When interstitial H in loosely packed, low-density amorphous InGaZnO4 (4.75 g/cm³) (168-atom model no. 6) is calculated with DD-PBE0 + transition-state theory with r2SCAN prefactors (remark: a learned potential made the glass; the activation energy is too high, to judge by measurements), the log10 of the defect's diffusivity in cm²/s (charge +1, at 100 °C) is -21.2, the log10 of the defect's diffusivity in cm²/s (charge +1, at 200 °C) is -17.2 and the log10 of the defect's diffusivity in cm²/s (charge +1, at 300 °C) is -14.5.